Simulation summary

crystal & space group & case & functional & result \\
\hline
beta-V2O5 & P21/m & +2.4% biaxial strain in the (001) plane & PET-OMAD-S+D3(BJ) (machine-learned potential) & energy relative to the unstrained cell 9.797 meV/atom; mean in-plane stress, positive in tension 5.708 GPa \\
Ga2NAs & P3m1, trigonal & (11-20)-plane biaxial strain: +1.5% & HSE06 & energy relative to the unstrained cell 3.671 meV/atom; mean in-plane stress, positive in tension 2.732 GPa \\
zincblende Si0.5Ge0.5 & - & under uniaxial strain of +2.25% in the [110] direction, other dimensions fixed & GFN1-xTB (tight binding) & energy relative to the unstrained cell 4.637 meV/atom; uniaxial stress, positive in tension 2.791 GPa \\
15R-ZnS & R3m & +1.2% uniaxial strain along [11-20] & PBEsol & energy relative to the unstrained cell 0.799 meV/atom; uniaxial stress, positive in tension 1.107 GPa \\
GaNbO4 & F-43m, cubic & ε_[110] = +0.75%, uniaxial & LAK & energy relative to the unstrained cell 0.249 meV/atom; uniaxial stress, positive in tension 0.449 GPa \\
SnSi5 & P3m1, trigonal & (0001)-plane biaxial strain: +3% & PBEsol & energy relative to the unstrained cell 20.86 meV/atom; mean in-plane stress, positive in tension 4.869 GPa \\
ScTl2InCl6 & R3, rhombohedral & ε_[1-100] = -1.5%, uniaxial & MACE-MPA-0 (machine-learned potential) & energy relative to the unstrained cell 0.291 meV/atom; uniaxial stress, positive in tension -0.179 GPa \\
SbS & P-3m1 & +0.75% shear strain between [11-20] and [0001] & r2SCAN+D3(BJ) & energy relative to the unstrained cell 0.048 meV/atom; shear stress 0.137 GPa \\
GaAl5P5As & Cm & +2% biaxial strain in the (001) plane, other dimensions held & PET-OMAD-S (machine-learned potential) & energy relative to the unstrained cell 9.600 meV/atom; mean in-plane stress, positive in tension 3.551 GPa \\
Au3Cu & I4/mmm, tetragonal & +2.4% biaxial strain parallel to (100), zero out-of-plane strain & EAM (force field) & energy relative to the unstrained cell 20.55 meV/atom; mean in-plane stress, positive in tension 7.827 GPa \\
ordered SnS0.5Se0.5Te & P3m1, trigonal & +2% biaxial strain parallel to (0001), zero out-of-plane strain & HSE06+D3(BJ) & energy relative to the unstrained cell 8.061 meV/atom; mean in-plane stress, positive in tension 2.437 GPa \\
TiO2 & Pna2_1, orthorhombic & under uniaxial strain of +2% in the [010] direction, other dimensions fixed & r²SCAN & energy relative to the unstrained cell 3.459 meV/atom; uniaxial stress, positive in tension 2.280 GPa \\
Pd4Se & P-421c & -1% biaxial strain in the (001) plane & PET-OMat-S (machine-learned potential) & energy relative to the unstrained cell 1.370 meV/atom; mean in-plane stress, positive in tension -1.338 GPa \\
TaVIr2O8 & Immm, orthorhombic & (001)-plane biaxial strain: -0.5% & PET-OMat-S (machine-learned potential) & energy relative to the unstrained cell 1.019 meV/atom; mean in-plane stress, positive in tension -2.906 GPa \\
ZrS3 & P2_1/m, monoclinic & ε_[100] = -1%, uniaxial & r2SCAN+D3(BJ) & energy relative to the unstrained cell 0.712 meV/atom; uniaxial stress, positive in tension -1.103 GPa \\
ordered Mg0.5Zn0.5O & Cmmm, orthorhombic & (001)-plane biaxial strain: +0.5% & WC & energy relative to the unstrained cell 0.262 meV/atom; mean in-plane stress, positive in tension 0.638 GPa \\
RbSrCO3F & P-6m2, hexagonal & (10-10)-plane biaxial strain: -1% & PBEsol & energy relative to the unstrained cell 1.037 meV/atom; mean in-plane stress, positive in tension -1.039 GPa \\
Rb2PbCd2Se4 & C2/m, monoclinic & under uniaxial strain of +3% in the [010] direction, other dimensions fixed & PBEsol & energy relative to the unstrained cell 4.244 meV/atom; uniaxial stress, positive in tension 1.458 GPa \\
InGa2AlAs4 & Pmm2 & +0.8% biaxial strain in the (100) plane & SevenNet-0 (machine-learned potential) & energy relative to the unstrained cell 0.984 meV/atom; mean in-plane stress, positive in tension 0.778 GPa \\
Mg3TaN3 & Cmcm, orthorhombic & +2% biaxial strain parallel to (100), zero out-of-plane strain & PBEsol & energy relative to the unstrained cell 6.504 meV/atom; mean in-plane stress, positive in tension 3.785 GPa \\
ordered Mg0.75Cd0.25Te & P-43m, cubic & ε_[111] = -0.5%, uniaxial & PBEsol & energy relative to the unstrained cell 0.122 meV/atom; uniaxial stress, positive in tension -0.219 GPa \\
ordered AlAs0.4P0.6 & R3m, rhombohedral & (0001)-plane biaxial strain: -0.75% & PET-MAD-S 1.6+D3(BJ) (machine-learned potential) & energy relative to the unstrained cell 1.302 meV/atom; mean in-plane stress, positive in tension -1.339 GPa \\
Pb5SSe3Te & I4mm & -2.25% uniaxial strain along [001], other dimensions held & r²SCAN & energy relative to the unstrained cell 3.076 meV/atom; uniaxial stress, positive in tension -1.584 GPa \\
ZnGaAsS & R3m, rhombohedral & +2.25% biaxial strain parallel to (0001), zero out-of-plane strain & r²SCAN & energy relative to the unstrained cell 11.30 meV/atom; mean in-plane stress, positive in tension 3.747 GPa \\